| Compound | Space group | System | Theory | Remark | d(Cu–N) of the most stretched bond at tensile strain ε = 8.8% [Å] | d(Cu–N) of the most stretched bond at tensile strain ε = 9.4% [Å] | d(Cu–N) of the most stretched bond at tensile strain ε = 10% [Å] |
|---|---|---|---|---|---|---|---|
| titanium nitride | #225 | ordered alloy with Cu on 1 of 8 Ti sites, neutral Ti7CuN8 cell of symmetry R3m, in tension along [100], other stresses relaxed | r2SCAN | the cell distorts with no load, and only one orientation of that was followed | 2.939 | 2.968 | 2.987 |